First-principles data

stannite Ag₂CdGeSe₄ (I-42m, #121)
functional: PET-OMAD-S (machine-learned potential)
softest optical mode frequency at q = 0 (negative if unstable): 27.84 1/cm
isotropic average of the lattice thermal conductivity tensor at room temperature: 0.690 W m-1 K-1
lattice contribution to the thermal conductivity normal to the c axis at room temperature: 0.724 W m-1 K-1
lattice thermal conductivity κL along c at room temperature: 0.622 W m-1 K-1
directionally averaged lattice thermal conductivity at room temperature without isotope scattering: 0.694 W m-1 K-1

Be₄SO₇ (F-43m, #216)
functional: PET-OMat-S+D3(BJ) (machine-learned potential)
softest optical mode frequency at q = 0 (negative if unstable): 185.6 1/cm
isotropic average of the lattice thermal conductivity tensor at room temperature: 39.72 W m-1 K-1
directionally averaged lattice thermal conductivity at room temperature without isotope scattering: 39.87 W m-1 K-1

PtAg₅ (Cmmm, #65)
functional: DFT (r2SCAN)
softest optical mode frequency at q = 0 (negative if unstable): 92.81 1/cm

Cr₃Ga (Fm-3m, #225)
functional: DFT (r2SCAN)
softest optical mode frequency at q = 0 (negative if unstable): 181.1 1/cm

YNiAuZn (R3m, #160)
functional: HISS
softest optical mode frequency at q = 0 (negative if unstable): 90.69 1/cm

Cu₂ZnSiS₂Se₂ (Fmm2, #42), -3% (001) biaxial strain
functional: hybrid DFT (HSE06)
softest optical mode frequency at q = 0 (negative if unstable): 71.33 1/cm

MgLaNO (Pmc2₁, #26)
functional: SevenNet-0 (machine-learned potential)
softest optical mode frequency at q = 0 (negative if unstable): 72.66 1/cm

Sr₂LaBiO₆ (R-3, #148), fixed Ca₂LaBiO₆ cell
functional: HISS
softest optical mode frequency at q = 0 (negative if unstable): 68.63 1/cm

Mg₄Ta₂O₉ (P6₃/m, #176)
functional: SevenNet-l3i5 (machine-learned potential)
softest optical mode frequency at q = 0 (negative if unstable): -131.5 1/cm

Ca₃SbBrCl₂ (P4/mmm, #123)
functional: GAM
softest optical mode frequency at q = 0 (negative if unstable): -106.5 1/cm
average high-frequency dielectric constant: 4.681
n_avg (long-wavelength limit, mean over directions): 2.163

TiZr2S2Se4 (C2/m), +1.5% biaxial strain in the (010) plane
functional: r2SCAN+D3(BJ)
softest optical mode frequency at q = 0 (negative if unstable): -35.30 1/cm

KGeO6I (P312), +2.4% uniaxial strain along [1-100], other dimensions held
functional: r2SCAN+D3(BJ)
softest optical mode frequency at q = 0 (negative if unstable): 109.1 1/cm
average high-frequency dielectric constant: 2.940
n_avg (long-wavelength limit, mean over directions): 1.715

CsRbNa₂Ti₂O₆ (Amm2, #38), +2.4% axial strain in the [100] direction
functional: DFT (r2SCAN)
softest optical mode frequency at q = 0 (negative if unstable): 43.59 1/cm
average high-frequency dielectric constant: 3.314
n_avg (long-wavelength limit, mean over directions): 1.820

Pb3SnS4 (R-3m)
functional: DFT (LDA)
softest optical mode frequency at q = 0 (negative if unstable): 40.55 1/cm

Nb2IrPt5 (I4/mmm), -2% uniaxial strain along [100]
functional: PET-OMat-S (machine-learned potential)
softest optical mode frequency at q = 0 (negative if unstable): 61.10 1/cm

CsLuS2 (P63/mmc)
functional: WC
softest optical mode frequency at q = 0 (negative if unstable): 37.31 1/cm